Within PBE0-D3(BJ), gaseous [B(OtBu)3]2 is found to have an interatomic distance between the central boron atom and the oxygen atom of the ligand of 1.365 Å, an intrinsic atomic orbital charge on the central B of 0.64 e, a QTAIM charge on the central B of 2.38 e and a spacing between the two central atoms of 4.775 Å. the formation of CuH2I from CuI and H2 by gas-phase oxidative addition was studied in r2SCAN-D4//ωB97X-D3(BJ) (remark: the same calculation in ωB97M-V missed its lab check on activation energies), where its activation enthalpy ΔH‡ at 298 K for the triplet pathway from isolated reactants equals 243.0 kJ mol⁻¹. Within DD-RSH-CAM, substitutional niobium on the indium site (Nb(In)) in zinc indium gallium oxide ZnInGaO4 in No. 160 is found to have a Nb–O nearest-neighbour bond length for charge +2 of 1.95 Å, an off-center displacement of Nb (charge state +2) of 0.09 Å, a Nb–O nearest-neighbour bond length for charge +1 of 2.05 Å and an off-center displacement of Nb (charge state +1) of 0.03 Å. Within LC-ωPBE-D3(BJ)/SMD//B3LYP-D4, Ge–H oxidation in Ge(SiH3)3–H (SiGe cluster model) by H2O2(aq) (3 further explicit waters, etchant at 1 mol/L, one-step oxidation) (remark: this method missed its lab check; B3LYP-D4 and ωB97M-V disagree, so the saddle may be misplaced; ωB97M-V's barriers for Ge and SiGe are far above those from measured etch rates) is found to have a largest free energy barrier at 25 °C measured from the reactants or any preceding minimum of 183.8 kJ mol⁻¹ and a base-10 logarithm of the per-bond Eyring rate in s⁻¹ at 25 °C and an etchant concentration of 1 mol L⁻¹ of -19.4. the aqueous equilibrium [WO2(C2H4NO2)(OH)(H2O)] ⇌ [WO2(C2H4NO2)(OH)2]⁻ + H⁺ (ligand, in any protonation state: glycinate) was studied in r2SCAN-D4/SMD//B3LYP-D4 with 12 explicit outer waters (remark: the same calculation in ωB97M-V/SMD missed its lab check; the method's mean absolute error on like measurements is 2.6 log units), where its dissociation constant (pKa, 25 °C) equals 1.0. Al0.75Sc0.25N (wurtzite), Y content 8.33% of cation sites (stress-free, one quasi-random Al32Sc12Y4N48 cell, single domain) was studied in hybrid DFT (HSE06) (remark: the same calculation in r2SCAN+rVV10 missed its lab check), where its piezoelectric coefficient d33 equals 19.3 pm/V, its piezoelectric coefficient d31 equals -7.2 pm/V, its piezoelectric coefficient d15 equals -3.0 pm/V and its d33,f of a substrate-clamped film along the c axis equals 10.86 pm/V. the cobalt silicide CoSi2 in No. 225 (stoichiometric crystal) was studied in PBEsol + transition-state theory with r2SCAN vibrations (remark: the same calculation in r2SCAN missed its lab check on diffusion in compounds; the vibrations may not be converged with the k-points; a lower path may exist), where its common logarithm of the net-transport formula-unit diffusivity (not a tracer diffusivity) in cm²/s at 100 °C equals -50.6, its common logarithm of the net-transport formula-unit diffusivity (not a tracer diffusivity) in cm²/s at 300 °C equals -34.3 and its common logarithm of the net-transport formula-unit diffusivity (not a tracer diffusivity) in cm²/s at 400 °C equals -29.8. Within PBE0-D3(BJ)/SMD//B3LYP-D4 with 12 explicit outer waters, the reaction [WO(OH)(H2O)4]²⁺ ⇌ [WO(OH)2(H2O)3]⁺ + H⁺ in aqueous solution (remark: the same calculation in ωB97M-V/SMD missed its lab check; the method's mean absolute error on like measurements is 2.2 log units) is found to have a dissociation constant (pKa, 25 °C) of -0.4. Within PBE0-D3(BJ)/SMD//B3LYP-D4, the aqueous cleavage of the Si-O bond of Si(OH)3-OH by acetic acid (3 further explicit waters, etchant at 1 mol/L, associative path) (remark: this method missed its lab check) is found to have a largest free energy barrier at 25 °C measured from the reactants or any preceding minimum of 65.5 kJ mol⁻¹ and a base-10 logarithm of the per-bond Eyring rate in s⁻¹ at 25 °C and an etchant concentration of 1 mol L⁻¹ of 1.3. the elementary step Al(N(CH3)2)(Cp)* → Al(Cp)* + N(CH3)2* on the Al/Ni termination of NiAl(110) was studied in harmonic transition-state theory on rev-vdW-DF2 (remark: this method missed its lab check on barriers), where its 200 °C forward rate constant, log10(k/s⁻¹) equals 5.7, its 300 °C forward rate constant, log10(k/s⁻¹) equals 7.0, its 400 °C forward rate constant, log10(k/s⁻¹) equals 7.9 and its log10 of the reverse rate coefficient in s⁻¹ per surface site at 300 °C, for unit coverages of the reacting species equals 10.0. Within r2SCAN+rVV10, sub-stoichiometric tetragonal Hf0.5Zr0.5O2 (P42/nmc) with 4.69% uncompensated vacancies on O sites (stress-free, one quasi-random Hf16Zr16O61 cell) is found to have a crystal volume per cation-sublattice site of 33.05 Å^3. A Si atom (in C5H16NSi2; bonded to N and 2 C, and to 2 W of the surface) of reacted SiMe3(NHSiMe3) (split into C5H16NSi2 (on W) and CH3 (on W)) on pristine tungsten (110) substrate (coverage 0.88 per nm²) was studied in r2SCAN+rVV10 (remark: other products may be lower), where its d_Si-N equals 1.82 Å, its d_Si-C equals 1.90 Å, its shortest Si–W_surf bond distance equals 2.67 Å, its longest adsorbate–surface Si–W bond equals 3.06 Å and its vertical distance above the highest heavy atom of the adsorbate-free surface equals 2.3 Å.